amorphous Ta2O5 with 4.7 OH per 100 Å² of surface, MoO2Cl2 adsorbed on a full inhibitor layer of acetic acid (bound by AcOH + OH* → C2H3O2* + H2O; 3.9 per nm²), less one molecule per cell,, surface cell area 1.27 nm²; r²SCAN+rVV10 (remark: not checked against measurements; one patch of a glass that a learned potential made; the slab has a lower form); E_ads of the molecule (negative = bound): -1.82 eV
amorphous oxide with a metal composition of In:Ga:Zn = 3:1:2, In atom (neighbours O at 2.12, 2.12, 2.20 and 2.20 Å; H at 1.84 Å; nearest metal Ga at 3.19 Å; 1.84 Å from the defect) at an O vacancy holding two H (charge +2; as one H on metal and a hydroxyl; the missing O was bonded to 2 In, 1 Ga and 1 Zn; nearest metals In at 2.0 Å, In at 2.2 Å, Ga at 2.2 Å, Zn at 2.9 Å and Ga at 3.4 Å); r²SCAN (remark: not checked against measurements; a learned potential made the glass; without the cell's charged background, about 0.2 eV higher per unit of positive charge; with the core hole its sign may differ); In 1s XPS binding energy shift (initial-state approximation) referenced to the mean of all In sites in the defect-free film: 0.67 eV; initial-state ΔBE(In 1s) vs. the same atom without the defect: 0.61 eV
α-cristobalite SiO2(101) with 4.9 single silanols per nm², Ga atom (in C4H10Ga; bonded to 2 C, and to 2 O of the surface) of the adsorbed product of the step O-H* + GaEt3 → O-GaEt2* + C2H6, coverage 0.61 per nm²; PBEsol ΔSCF on r²SCAN+rVV10 geometries (remark: its lab check passed, but had no case like this; its calibration, in a metal, may not carry over; the product may have lower forms); Ga 2p3/2 binding energy (referenced to the vacuum level of the adsorbate-free surface, calibrated to one measured line): 1122.57 eV
polar orthorhombic (Pca21) HfO2 with Mg on 3.12% of the cation sites and compensating vacancies on 1.56% of the O sites, biaxially strained (-3%) (001) film, single Hf31MgO63 SQS, coherent polarization reversal by exchange of the polar and nonpolar spacer layers; r²SCAN (remark: not checked against measurements); polarization switching barrier: 87.7 meV per formula unit; relative energy of the reversed state (initial state = 0, dopants not redistributed): 27.9 meV per formula unit; Psp (half the switching charge along c): 58.5 μC/cm2
hydroxylated monoclinic ZrO2(-111), with 4.5 bridging OH per nm², reaction O-H* + MoCp2H2 → O-MoH(C5H5)2* + H2 (MoCp2H2 = bis(cyclopentadienyl)dihydridomolybdenum), 1.33 nm² cell; rev-vdW-DF2//r²SCAN+rVV10 (remark: not checked against measurements); ΔE, separated reactants → adsorbed products: -0.60 eV; reaction energy between isolated reactants and isolated products: -0.48 eV; byproduct desorption energy, E_des: 0.12 eV
rutile TiO2 with 2 Ti replaced by Al and 1 oxygen vacancy in a supercell of 16 formula units, (101) epilayer, -1% biaxial strain, most stable atomic arrangement identified, sp. gr. P1, crystallographic axes of ideal rutile; r²SCAN+rVV10 (remark: this method missed its lab check; the rutile cell can't hold a distortion that may lower it; for one orientation of the dopants; the cell is polar, so this may be a frozen ferroelectric's response; r2SCAN+rVV10 missed a lab check of how strain shifts anatase's soft mode; undoped rutile TiO2 comes out much too soft); ω_soft (E ∥ a): 91 1/cm; frequency of the b-polarised soft phonon: 91 1/cm; soft TO mode frequency for E ∥ c: 56 1/cm; relative contribution of the soft mode to the lattice dielectric constant along a: 0.27; fractional soft-mode contribution to ε_ion along b: 0.26; c-axis soft-mode contribution normalized to the c-axis ionic dielectric constant: 0.62
aqueous-phase Y–O bond scission by HF + H3O⁺ in the Y2O3 model cluster Y(OH)F(H2O)-OY(OH)2(H2O), route starting with metal binding of the new group, in 1 M pre-associated etchant with 3 extra explicit solvent waters; LC-ωPBE-D3(BJ)/SMD//B3LYP-D4 (remark: this method missed its lab check; rough, as its top isn't a saddle; the metal has fewer neighbors than in many solids, so may react far more easily than its film; the metal may hold too few waters; ωB97M-V's barriers on metals are below measured ones; forms with a further bridge, which can be much lower, were left out); Gibbs energy of activation at 25 °C taken as the largest increase from the reactants or any preceding minimum: 48.1 kJ mol⁻¹; decadic logarithm of the Eyring–Polanyi rate per bond in s⁻¹ at 25 °C with the pre-formed etchant complex at 1 mol dm⁻³: 4.4
cubic Sc2O3 [No. 206], H-H pair (H_i–H_i), most stable configuration of each charge state; HSE (remark: the pair may not be bound; not checked against measurements); transition level (0/2+) above Ev: 3.45 eV; linear pressure coefficient of ε(+2/0) − E_VBM: -5 meV/GPa; linear pressure coefficient of E_CBM − ε(+2/0): 13 meV/GPa
bare 4H-SiC(11-20), recoil ejection of C from the surface, outward normal impulse on an outermost carbon atom bound to the surface via 3 silicon neighbors, 1.07 nm² simulation cell at 0 K; PBEsol on r²SCAN geometries (remark: not checked against measurements); ΔE for removal of neutral C to infinity (all atoms frozen): 9.59 eV
amorphous oxide with a metal composition of In:Ga:Zn = 5:1:3, O atom (bonded to 2 In and 1 Ga; 2.86 Å from the defect) at interstitial H (charge -1; as H on metal; nearest metals In at 2.0 Å, In at 2.1 Å, In at 2.3 Å, Zn at 2.8 Å and Ga at 3.4 Å); r²SCAN (remark: not checked against measurements; a learned potential made the glass; usually not the lowest form at this charge; without the cell's charged background, about 0.2 eV higher per unit of positive charge; with the core hole its sign may differ); O 1s XPS binding energy shift (initial-state approximation) referenced to the mean of all O sites in the defect-free film: -0.10 eV; initial-state ΔBE(O 1s) vs. the same atom without the defect: 0.02 eV
gaseous Ru(CO)(PH3)⁺, doublet, cation of: carbonyl(phosphine)ruthenium; ωB97M-V//ωB97X-D3(BJ); electronic energy difference E(quartet) − E(doublet): 0.27 eV
amorphous HfO2 with 6.7 OH per 100 Å² of surface, reaction WCl5 → WCl4* + Cl*, cell footprint 1.19 nm², gas pressure set to 10 Pa; transition-state theory on rev-vdW-DF2//r²SCAN+rVV10 (remark: this method missed its lab check on sticking probabilities; a higher saddle may lie on the way; includes a rearrangement of the surface; one patch of a glass that a learned potential made; other bonds change too; the product can fall back, so it assumes a further step that takes 1 s); log10 of the net turnover frequency in s⁻¹ at 150 °C, neglecting competing reactions: 4.1; log10 of the net turnover frequency in s⁻¹ at 250 °C, neglecting competing reactions: 3.9; log10 of the net turnover frequency in s⁻¹ at 350 °C, neglecting competing reactions: 3.6; log10 of the net turnover frequency in s⁻¹ at 450 °C, neglecting competing reactions: 3.2
complex of substitutional manganese on the titanium site and one oxygen vacancy at a (100) 180° domain wall in tetragonal PbTiO3, biaxially clamped to SrTiO3 along a and b, one defect of charge 0 per 65 Å² of wall, on sites (0.5, 0.5, 0.5) and (0.5, 0, 0.5) of the nonpolar prototype cell, wall translated as a flat plane; HSE06 on r²SCAN+rVV10 geometries (remark: not checked against measurements; may not be converged with the cell's length); ΔE‡ of the domain-wall step through the defect, easier direction: 0.156 eV; domain-wall step barrier through the defect, harder direction: 0.156 eV; overall activation energy for the domain wall to cross the defect, easier direction: 0.931 eV; overall energy barrier for the domain wall to pass the defect, harder direction: 0.932 eV; barrier to domain-wall motion in the defect-free reference, same wall area: 0.402 eV
a shorted capacitor of wurtzite GaN (0001) between Mo(110) electrodes, 8 cation planes thick, bcc Mo strained to fit the film, abrupt single-domain model; RPBE on r²SCAN+rVV10 geometries (remark: the same calculation in r2SCAN+rVV10 missed its lab check; a band edge is near the Fermi level in r2SCAN+rVV10, so carriers may spill into the film; includes any change in the interface's bonding); electron barrier with polarization pointing away from the electrode minus that with it pointing toward the electrode: -1.08 eV
low-density amorphous InGaZnO4 (5.24 g/cm³), O atom (bonded to 2 Ga and 1 Zn at 1.88 to 1.98 Å), quenched, defect-free, sample ID 2; r²SCAN with semicore states (remark: such values missed their lab check; a learned potential made the glass); ¹⁷O quadrupole coupling constant (C_Q): 5.30 MHz
bare Pt(111), MoO2Cl2 adsorbed on a full inhibitor layer of acetylacetone (enol) (bound by Hacac → C5H7O2* + ½ H2; 2.4 per nm²), 1.67 nm² cell; optB88-vdW//r²SCAN+rVV10 (remark: not checked against measurements); E_ads of the molecule (negative = bound): -0.79 eV